We ran PBEsol on Au₇Pd₄ (P1̄, no. 2) and found that its calculated energy band gap is 0.00 eV.
When a 2D sheet of CrAg₂Br₆ (R3̄, no. 148) (1 layer) is calculated with HSEsol, the calculated energy band gap is 0.00 eV.
When GaPdCaSr (Amm2, no. 38) is calculated with HSE06, the calculated energy band gap is 0.00 eV.
When K2B4BiPO12 (P-1) is calculated with vdW-DF-cx, the calculated energy band gap is 1.97 eV.